Calculated properties

At the r2SCAN-D4/SMD//B3LYP-D4 level, Al–P bond cleavage in Al(OH)2(H2O)-PH2 (a cluster model of AlP) by H3PO4 in aqueous solution (1 M etchant, 3 more waters treated explicitly, bond from the metal to the incoming group forms first) (remark: this method missed its lab check; includes the metal's uptake of water; the metal may hold too few waters) shows a relative Gibbs energy of the pre-reactive complex (25 °C, separated reactants as zero) of -29.4 kJ/mol, a Gibbs free energy at 25 °C of intermediate Int1 (after the metal binds a new ligand other than water, before bond cleavage) referenced to the infinitely separated reactants of -9.0 kJ/mol, a Gibbs free energy of the second intermediate (bond intact, new non-water ligand on the metal) relative to the separated reactants at 25 °C of -47.8 kJ/mol, a ΔG(TS3, H transfer) vs. separated reactants at 25 °C of -28.2 kJ/mol, a ΔG of INT3 vs. separated reactants (bond intact, new ligand other than H2O on the metal, 25 °C) of -102.1 kJ/mol and a relative Gibbs energy of the post-reaction complex (25 °C, separated reactants as zero) of -122.1 kJ/mol.
At the DD-r2SCAN level, Hf on Al's site next to Mg on Al's site in theta-Al2O3 in C2/m (in its lowest form at each charge) (remark: the supercell may bias an open shell's anisotropy; not checked against measurements) shows a biaxial strain coefficient of the formation energy ((001) plane, tensile strain positive) in charge state -1, Fermi energy at the valence-band maximum of -427 meV/% and a strain sensitivity of the charged-state formation energy at the VBM, q = -1, uniaxial tensile stress along [100], signed per unit tensile strain of -100 meV/%.
According to BEEF-vdW on rev-vdW-DF2 geometries, an ordered monolayer of the carboxylic acid C13H23F3O2 (R-COOH → RCOO* + ½ H2, R = 12,12,12-trifluorododecyl) on bare Pt(111) surface (remark: this kind of calculation missed its lab check) has a packing density with the lowest energy per molecule among 3.75, 4.28 and 5 of 3.75 molecules/nm².
At the RPBE//r2SCAN+rVV10 level, the reaction N-H* + Ti(OiPr)4 → N-Ti(OiPr)3* + iPrOH (first ligand exchange) on TiN(111), with a full layer of NH in the places of the next N (surface cell area 0.93 nm²) (remark: r2SCAN+rVV10 missed its lab check on barriers; a higher saddle may lie on the way; the path ends above the lowest product, and the step's own rise may be far lower) shows an energetic span of the reaction path, desorption included (largest rise from any state to a later one) of 2.69 eV.
According to r2SCAN+rVV10, WSe2 in P63/mmc (2H structure, (10-10)[-12-10] shear strain applied, other strain components free to relax) has a strain normal to the shear plane at 21% shear strain of 4.4 % and a strain normal to the shear plane at 24.5% shear strain of 5.6 %.
According to rev-vdW-DF2, solid Fe(C8H9O2)2 (C8H9O2 has SMILES CCOC([O-])=C1C=CC=C1) (molecular solid crystallizing in P21/c, primitive cell containing 4 formula units) has a calculated density of 1.536 g/cm^3 and a unit-cell length along the unique axis of 10.085 angstrom.
According to r2SCAN, an O atom (bonded to 1 In and 2 Ga; 2.71 Å from the defect) at an O vacancy (charge +2; the missing O was bonded to 1 In, 2 Ga and 1 Zn; nearest metals In at 2.0 Å, Ga at 2.0 Å, Zn at 2.2 Å, Ga at 2.4 Å and Ga at 3.4 Å) in amorphous InGaZnO_x (In/Ga/Zn molar ratio 2/3/1) (remark: not checked against measurements; a learned potential made the glass; includes a lasting rearrangement of the glass; without the cell's charged background, about 0.2 eV higher per unit of positive charge; with the core hole its sign may differ) has an initial-state O 1s core-level binding energy shift relative to the O average in the defect-free film of -0.19 eV and an initial-state O 1s core-level binding energy shift relative to the same atom in the defect-free structure of -0.17 eV.
At the PBEsol (partly with r2SCAN force constants) + T-matrix and Boltzmann transport level, interstitial Cr in 4H-SiC in P63mc (4H polytype, charge +1, 1 unpaired electron, no free-carrier scattering, averaged over directions) (remark: the same calculation in r2SCAN missed its lab check on dopants that give free carriers; the defect's scattering is probably a little low; leaves out scattering by the defect's spin or reorientation) shows a defect concentration giving ΔκL/κL,0 = −10% at 300 K of 7.7e+18 per cm³ and a defect concentration giving ΔκL/κL,0 = −50% at 300 K of 1.1e+20 per cm³.
According to HSE06 ΔSCF on r2SCAN+rVV10 geometries, a C atom (in C4H10In; bonded to 2 H, C and In; one of 2 alike) of the adsorbed product of the step O-H* + InEt3 → O-InEt2* + C2H6 on hydroxylated wz-ZnO(0001) (5.6 μ-OH nm⁻²) (at a coverage of 0.92/nm²) (remark: not checked against measurements; the slab has an unscreened polarization field; the product may have lower forms) has a core-level C 1s binding-energy shift (relative to C bonded to 2 H, C and In in gaseous InEt3) of -2.00 eV.
According to PBEsol, Fe in Im-3m (under (110)[001] shear, all other stress components relaxed) has a strain normal to the shear plane at 21% shear strain of 6.6 %.
According to r2SCAN with HSE06 band edges, Pd incorporated on the B sublattice in c-BN (remark: less sure for a partly filled d or f shell; the host's gap may be too narrow) has a charge-state transition level (+/0) referenced to the VBM of 1.62 eV, a charge-state transition level (+/0) under the CBM of 4.17 eV, a charge-state transition level (0/−) referenced to the VBM of 3.54 eV, a charge-state transition level (0/−) under the CBM of 2.25 eV, a charge-state transition level (−/2−) referenced to the VBM of 4.73 eV and a charge-state transition level (−/2−) under the CBM of 1.06 eV.
At the r2SCAN+rVV10 level, the band of the scissor of CH2 bonded to C and Ru (mixed with the antisymmetric deformation of CH3 bonded to Pt; C-C stretch of CH2 bonded to C and Ru; one mode per cell) at the reacting site after the step Pt(MeCp)Me3 → C9H15Pt* + H* (Pt(MeCp)Me3 dissociates at a C-H bond of the ring's methyl) on clean Ru(0001) surface (1.0 nm² supercell) (remark: not checked against measurements; the product may have lower forms) shows an IR intensity per cell from the dynamic dipole normal to the surface of 1.6 km/mol.
According to harmonic transition-state theory on r2SCAN+rVV10//rev-vdW-DF2, *CH3CCH2 → *CH2CCH2 + *H on the Hf/N-terminated HfN(100) facet (remark: the same calculation in rev-vdW-DF2 missed its lab check on barriers) has a log10(kf/s⁻¹) at 200 °C of 5.3, a log10(kf/s⁻¹) at 300 °C of 6.4, a log10(kf/s⁻¹) at 400 °C of 7.3 and a base-10 logarithm of the per-site reverse rate constant in s⁻¹ at 300 °C and unit coverages of 2.4.
According to r2SCAN+rVV10, P21/c Hf0.5Zr0.5O2 with 6.25% of the cations replaced by Sr and 12.5% by Nb (fully relaxed, single Hf13Zr13Nb4Sr2O64 SQS) (remark: not checked against measurements) has a calculated band-gap energy (counting any defect levels) of 3.41 eV.
At the PW6B95-D3(BJ)//ωB97X-D3(BJ) level, the gas-phase protonolysis Ir(hfac)(CO)2 + N2H4 → Ir(NH2NH)(CO)2 + Hhfac (Hhfac: hexafluoroacetylacetone (enol), hfac: hexafluoroacetylacetonate) (remark: the same calculation in ωB97M-V missed its lab check on activation energies) shows a 298 K enthalpy of the transition structure for elementary step 2 of 2 on the singlet PES relative to infinitely separated reactants of 26.0 kJ/mol.
According to HSE06, a complex of a substitutional Bi atom and a substitutional Sb atom in Si (M_tot = 0 μ_B at q = +2, M_tot = 1 μ_B at q = +1) (remark: the pair isn't bound at some charges; such energies were too low in their lab check) has a photon energy of vertical emission on electron capture at charge +2, if radiative of 0.32 eV, an E_opt (vertical), electron photoionization to the conduction band from charge +1 of 0.38 eV, an Eem^vert (h⁺ capture, initial q = +1) of 0.75 eV and a vertical photoionization energy for hole emission from charge state +2 of 0.81 eV.
At the r2SCAN+rVV10 level, the reaction Zn-O + HCl → Zn-Cl + H-O of one molecule with one Zn-O bond in InGaZnO4 (amorphous) (at one 1.92 Å bond picked for a low transition state, with the attacked Zn bonded to 4 O, and the leaving O to 2 Ga and 1 Zn at angles of 122° and 123° to the bond, before the molecule comes) (remark: a learned potential made the glass) shows a q_Bader(attacked Zn) of 1.31 e and a Bader charge of the leaving oxygen of -1.29 e.
At the optB86b-vdW on r2SCAN geometries level, Sc incorporated on the Nb sublattice in NbAl3 in I4/mmm (chemical potentials bounded by the elemental phases or spontaneous vacancy formation, competing compounds not considered) (remark: not checked against measurements) shows a Sc impurity formation energy in the Nb-rich limit, referenced to bulk Sc of 0.40 eV and a Sc impurity formation energy in the Al-rich limit, referenced to bulk Sc of -1.28 eV.
According to HSE06 ΔSCF on r2SCAN geometries, an In atom (neighbours O at 2.07, 2.14, 2.17 and 2.23 Å; H at 1.97 Å; nearest metal Zn at 3.22 Å; 1.97 Å from the defect) at an O vacancy holding one H (charge +1; as H on metal; the missing O was bonded to 2 In and 1 Ga; nearest metals In at 2.1 Å, In at 2.3 Å, Ga at 2.7 Å, Zn at 3.0 Å and Ga at 3.2 Å) in amorphous In-Ga-Zn oxide (In:Ga:Zn = 2:1:3) (remark: not checked against measurements; a learned potential made the glass; includes a lasting rearrangement of the glass; without the cell's charged background, about 0.2 eV higher per unit of positive charge) has an In 3d chemical shift in binding energy, referenced to the average of all In sites in the defect-free film of 0.58 eV.
According to HSE06, Ni incorporated on the Ti sublattice in anatase TiO2 (charge -2, spin 1, about D2d symmetry, nucleus: O with 2 Ti at 1.83 to 1.91 Å and 1 Ni at 2.01 Å, 2.01 Å from the atom with the most spin, mean of 4 alike) has a l = 1 component of the spin population in the atom's PAW sphere of 0.021 electrons.
According to rev-vdW-DF2 on r2SCAN+rVV10 geometries, one NO molecule in a-SiO2 (normal density, bond-switching model) (guest in the most stable position of one cell, its centre 3.1 Å from the nearest atom of the empty glass, nearest guest–host pair O–O at 2.92 Å) (remark: not checked against measurements; the glass is a bond-switching model; the search can miss sites where the gas takes an electron or reacts) has an E_sol (vs. free gas, < 0 if bound) of -0.29 eV.
According to r2SCAN, polar orthorhombic (Pca21) Hf0.25Zr0.75O2 with Ti on 3.12% of the cation sites (stress-free, one quasi-random Zr24Hf7TiO64 cell, single domain, axis 1 the long one and 3 along the polarization as counted from fluorite) (remark: not checked against measurements) has a C44 of 86 GPa, a C55 of 78 GPa and a C66 of 121 GPa.
At the HSE06 ΔSCF level, an N atom (bonded to 1 Al at 1.81 Å and 3 Ga at 1.92 to 2.02 Å; 2.0 Å from the defect's centre; 1.5 Å into the Al0.25Ga0.75N from the interface at the metal face (0001) of Al0.25Ga0.75N) at a Ga dangling bond (backed by three N) (charge 0; spin moment 1 μB; 0.5 Å into the Al0.25Ga0.75N from the interface at the metal face (0001) of Al0.25Ga0.75N) in a stack of SiO2/Al0.25Ga0.75N (polar faces) (remark: atoms' shifts narrowly missed their lab check; one small model of the interface; the mean of any spin-split line) shows a N 1s XPS peak shift towards higher binding energy from the mean peak position inside defect-free Al0.25Ga0.75N of -0.34 eV.
According to r2SCAN+rVV10, the band of the rock of CH3 bonded to N (mixed with the N-C stretch of CH2 bonded to C and N; rock of CH3 bonded to C; the higher in wavenumber of 2 such; one mode per cell) at the reacting site after the step N-Hf(NH2)(NEtMe)2* + NH3 → N-Hf(NH2)2(NEtMe)* + HNEtMe (earlier: Hf(NEtMe)4 binds at N-H and loses NEtMe as HNEtMe, then NH3 replaces the grafted group's NEtMe with NH2, releasing HNEtMe) on (0001) surface of β-Si3N4 bearing 6.0 NH2 and 6.0 NH per square nanometer (1.5 nm² supercell) (remark: not checked against measurements; the product may have lower forms) has an IR intensity per cell from the dynamic dipole normal to the surface of 8.3 km/mol.